Simulation summary

Compound  System  Theory  Remark  Result
gas-phase reaction Ge(OiPr)4 + H2O → Ge(OH)(OiPr)3 + iPrOH  -  transition-state theory on PBE0-D3(BJ)  not checked against measurements; the barrier from the reactants' complex may be much higher  log10 of the rate per molecule in s⁻¹ under 100 Pa of the co-reactant (200 °C) -4.2; log10 of the rate per molecule in s⁻¹ under 100 Pa of the co-reactant (300 °C) -3.1; log10 of the rate per molecule in s⁻¹ under 100 Pa of the co-reactant (400 °C) -2.4
gas-phase reaction Mn(EtCp)2 + HF → Mn(EtCp)F + EtCpH  -  transition-state theory on PBE0-D3(BJ)  not checked against measurements; a ground state's spin is unsure; the products need a change of spin; the barrier from the reactants' complex may be much higher  log10 of the rate per molecule in s⁻¹ under 100 Pa of the co-reactant (200 °C) -9.3; log10 of the rate per molecule in s⁻¹ under 100 Pa of the co-reactant (300 °C) -7.1; log10 of the rate per molecule in s⁻¹ under 100 Pa of the co-reactant (400 °C) -5.6
gas-phase reaction Ru(EtCp)(dmpd) + H2O → Ru(dmpd)(OH) + EtCpH  dmpd: 2,4-dimethylpentadienyl  transition-state theory on ωB97M(2)//PBE0-D3(BJ)  not checked against measurements; the saddle lies below the separated products; the barrier from the reactants' complex may be much higher  log10 of the rate per molecule in s⁻¹ under 100 Pa of the co-reactant (200 °C) -18.6; log10 of the rate per molecule in s⁻¹ under 100 Pa of the co-reactant (300 °C) -14.8; log10 of the rate per molecule in s⁻¹ under 100 Pa of the co-reactant (400 °C) -12.3
gas-phase reaction Ti(OiPr)4 + NH3 → Ti(NH2)(OiPr)3 + iPrOH  -  transition-state theory on ωB97M(2)//PBE0-D3(BJ)  not checked against measurements; the saddle lies below the separated products; the barrier from the reactants' complex may be much higher  log10 of the rate per molecule in s⁻¹ under 100 Pa of the co-reactant (200 °C) -4.3; log10 of the rate per molecule in s⁻¹ under 100 Pa of the co-reactant (300 °C) -3.1; log10 of the rate per molecule in s⁻¹ under 100 Pa of the co-reactant (400 °C) -2.3
gas-phase reaction TiCp(OMe)3 + H2 → TiCpH(OMe)2 + MeOH  -  transition-state theory on ωB97M(2)//PBE0-D3(BJ)  not checked against measurements  log10 of the rate per molecule in s⁻¹ under 100 Pa of the co-reactant (200 °C) -12.9; log10 of the rate per molecule in s⁻¹ under 100 Pa of the co-reactant (300 °C) -10.0; log10 of the rate per molecule in s⁻¹ under 100 Pa of the co-reactant (400 °C) -8.0
gas-phase reaction Mo(EtCp)(CO)2(NO) + NH3 → Mo(NH2)(CO)2(NO) + EtCpH  -  transition-state theory on ωB97M-V//PBE0-D3(BJ)  not checked against measurements; the saddle lies below the separated products; the barrier from the reactants' complex may be much higher  log10 of the rate per molecule in s⁻¹ under 100 Pa of the co-reactant (200 °C) -17.8; log10 of the rate per molecule in s⁻¹ under 100 Pa of the co-reactant (300 °C) -14.3; log10 of the rate per molecule in s⁻¹ under 100 Pa of the co-reactant (400 °C) -11.8
gas-phase reaction Fe(Me-amd)3 + H2O → Fe(OH)(Me-amd)2 + HMe-amd  Me-amd: N,N'-dimethylacetamidinato  transition-state theory on PBE0-D3(BJ)  not checked against measurements; the saddle lies below the separated products; a ground state's spin is unsure; the barrier from the reactants' complex may be much higher  log10 of the rate per molecule in s⁻¹ under 100 Pa of the co-reactant (200 °C) 0.9; log10 of the rate per molecule in s⁻¹ under 100 Pa of the co-reactant (300 °C) 1.0; log10 of the rate per molecule in s⁻¹ under 100 Pa of the co-reactant (400 °C) 1.0
gas-phase reaction Zn(OiPr)2 + HF → ZnF(OiPr) + iPrOH  -  transition-state theory on ωB97M(2)//PBE0-D3(BJ)  not checked against measurements; the saddle lies below the separated products; the reactants first form a complex; the barrier from the reactants' complex may be much higher  log10 of the rate per molecule in s⁻¹ under 100 Pa of the co-reactant (300 °C) 6.6; log10 of the rate per molecule in s⁻¹ under 100 Pa of the co-reactant (400 °C) 6.0